Formula & Case & Theory & Remark & Result \\
\hline
Co(CH2CHCH)(CO)3 adsorbed on Si-terminated CoSi2(111) & - & rev-vdW-DF2 & - & shortest bond from adsorbate Co to surface Si 2.38 Å; shortest bond from adsorbate Co to surface Co 2.67 Å; shortest bond from adsorbate C to surface Si 1.91 Å; shortest bond from adsorbate C to surface Co 1.84 Å; shortest bond from adsorbate O to surface Si 1.86 Å; longest Co-C bond length within the adsorbate 2.22 Å \\
Co(tmeda)Cl2 adsorbed on Co/Si-terminated CoSi(100) precovered with 14.1 Si per nm² & 1.56 nm² cell, tmeda: tetramethylethylenediamine & rev-vdW-DF2 & the surface itself rearranges; an adsorbed state may be short-lived & shortest bond from adsorbate Co to surface Si 2.22 Å; shortest bond from adsorbate Cl to surface Si 2.33 Å; C-N bond length within the adsorbate 1.48 Å; C-C bond length within the adsorbate 1.52 Å; Co-N bond length within the adsorbate 2.22 Å; longest Co-Cl bond length within the adsorbate 2.35 Å \\